Computed values

Calculations on MgIn8Sn2 (C2/m) with r2SCAN meta-GGA yield an EFG tensor eigenvalue Vzz for Mg of 0.66 ×10²¹ V/m², a Mg quadrupolar asymmetry parameter ηQ of 0.41, an absolute value of eQV_zz/h at the magnesium nucleus of 3.15 MHz, a highest-frequency Mg NQR line of 0.917 MHz, an EFG tensor eigenvalue Vzz for Sn of 5.82 ×10²¹ V/m² and a Sn quadrupolar asymmetry parameter ηQ of 0.31.
Calculations on ordered Sr0.5Ca0.5At2 (P2/m) with r2SCAN+rVV10 yield a valence-band density-of-states effective mass of 0.86 m_0, an effective density of states in the valence band at 300 K of 2e+19 cm⁻³ and a valence-band separation Ev1 − Ev2 of 0.13 eV.
Calculations on BaSr4Co2N4 (P4/ncc) with HSE06 hybrid DFT yield a calculated minimum direct band gap of 1.38 eV.
With r2SCAN meta-GGA, we obtain for InCrZrS3 (Cmcm) an elastic modulus c11 of 89.1 GPa, an elastic modulus c12 of 19.7 GPa, an elastic modulus c13 of 16.8 GPa, an elastic modulus c22 of 50.9 GPa, an elastic modulus c23 of 20.0 GPa and an elastic modulus c33 of 175 GPa.
With r2SCAN+U, we obtain for Rb2LiTiF6 (Immm) a me* of 23.00 m_0.
With r2SCAN meta-GGA, we obtain for Y2MgCu (Cmcm) a formation enthalpy of -0.10 eV atom⁻¹.
Calculations on CsTl2Mn3Cl9 (R-3m) with r2SCAN+U+rVV10 yield an occupied Mn 3d band center relative to the valence band maximum of -2.79 eV, a 3p-projected electron count per Cl site in the occupied bands of 5.6 and an occupied Cl 3p band center relative to the valence band maximum of -2.33 eV.
With r2SCAN meta-GGA, we obtain for VRh8 (I4/mmm) a σ_abs/V for a small spherical nanoparticle in water at λ = 400–700 nm of 6.0 μm²/μm³ and a σ_abs/V for a small spherical nanoparticle in water at λ = 700–1350 nm of 1.7 μm²/μm³.
Calculations on Sc2RhCu (Pmma) with r2SCAN meta-GGA yield a shortest Sc–Cu bond length of 2.75 Å and a shortest Sc–Rh bond length of 2.77 Å.
Calculations on Pb2TiVO6 (I4mm) with r2SCAN+U yield an electron eff. mass (ab plane) of 3.6 m_0 and an effective electron mass in the c direction of 31 m_0.
Calculations on NaH3F4 (R-3c) with r2SCAN meta-GGA yield a hole effective mass in the ab plane of 6.6 m_0 and a hole effective mass along [001] of 4.3 m_0.
With r2SCAN meta-GGA, we obtain for MnRuGe (P-62m) an EFG tensor eigenvalue Vzz for Mn of -3.27 ×10²¹ V/m², a Mn quadrupolar asymmetry parameter ηQ of 0.34, an absolute value of eQV_zz/h at the manganese nucleus of 26.1 MHz, a highest-frequency Mn NQR line of 7.65 MHz, an EFG tensor eigenvalue Vzz for Ru of -3.59 ×10²¹ V/m² and a Ru quadrupolar asymmetry parameter ηQ of 0.12.
Calculations on Pb2UO2(TeO3)3 (P21/c) with r2SCAN meta-GGA yield a Bader volume averaged over Pb sites of 22.4 Å³, a Bader volume averaged over U sites of 14.2 Å³, a Bader volume averaged over Te sites of 18.1 Å³ and a Bader volume averaged over O sites of 14.8 Å³.
Calculations on EuC2 (C2/c) with r2SCAN meta-GGA yield an elastic modulus c44 of 58.5 GPa, an elastic modulus c55 of 31.3 GPa, an elastic modulus c66 of 39.4 GPa, an elastic modulus c15 of -12.4 GPa, an elastic modulus c25 of 21.3 GPa and an elastic modulus c35 of 7.6 GPa.
Calculations on Na2TlAcBr6 (R3) with r2SCAN shifted to the HSE06 gap+SOC yield a long-wavelength refractive index of 1.83, an optical dielectric constant of 3.36, a RI at 589 nm of 1.88, a static electronic birefringence of 0.026, a double refraction for 589 nm light of 0.029 and a νd of 24.
With r2SCAN meta-GGA, we obtain for Ti3B2 (P4/mbm) (remark: metallic, and in good metals electrons carry most of the heat) an electron thermal conductivity ke at 300 K (WF law) of 15 W/m·K, a bulk modulus divided by modulus of rigidity of 1.30, a speed of longitudinal sound waves of 8.82 km/s, a S-wave velocity VS of 5.43 km/s, an average elastic wave velocity vm of 5.99 km/s, a Debye characteristic temperature of 783 K and a κ_min of 2.1 W/m·K.
Calculations on ordered Mg0.5Cd0.5S (Pna21) with r2SCAN meta-GGA yield a 4d-projected electron count per Cd site in the occupied bands of 10, an occupied Cd 4d band center relative to the valence band maximum of -7.12 eV, a 3p-projected electron count per S site in the occupied bands of 5.4 and an occupied S 3p band center relative to the valence band maximum of -1.58 eV.
Calculations on Ca3Zn3Ga (C2/m) with r2SCAN meta-GGA yield an unscreened plasma frequency of 3.57 eV, a square root of the mean-square Fermi velocity of 4.45 ×10⁵ m/s, an interconnect figure of merit ρλ of 18.9 ×10⁻¹⁶ Ω m², a lowest free-carrier plasma energy of 2.26 eV, an ωp,max of 4.54 eV and a ρλ product along the best axis of 12.3 ×10⁻¹⁶ Ω m².
Calculations on AgAu(CN)4 (P2/c) with r2SCAN meta-GGA yield a G-modulus of 5.1 GPa, a Young's modulus of 14.1 GPa, a negative ratio of transverse to axial strain of 0.39, a ρ_calc of 3.46 g/cc, a bulk modulus B of 12.3 GPa and a universal anisotropy index A^U of 16.
With r2SCAN meta-GGA, we obtain for HgRhTeO6 (C2/c) a formation enthalpy of -0.84 eV atom⁻¹.
With r2SCAN+rVV10, we obtain for CsPu2Cl5 (Immm) a hole eff. mass (a direction) of 4.3 m_0, a hole effective mass along [001] of 15 m_0 and a hole effective mass along [010] of 41 m_0.
With r2SCAN meta-GGA, we obtain for Tb2MgGe2 (P4/mbm) an ε2 at 0.5 eV excluding the intraband (Drude) term of 16, an ε2 at 0.75 eV excluding the intraband (Drude) term of 20, an ε2 at 1 eV excluding the intraband (Drude) term of 16, an ε2 at 1.25 eV excluding the intraband (Drude) term of 14, an ε2 at 1.5 eV excluding the intraband (Drude) term of 15 and an ε2 at 2 eV excluding the intraband (Drude) term of 18.
Calculations on Ca3Mn2O7 (I4/mmm) with r2SCAN+U yield an average Bader charge of Ca of 1.60 e, an average Bader charge of Mn of 2.03 e and an average Bader charge of O of -1.27 e.
Calculations on Zr6MoBi2 (P-62m) with r2SCAN meta-GGA yield a Fermi-level DOS including spin-orbit effects of 0.59 per eV per atom.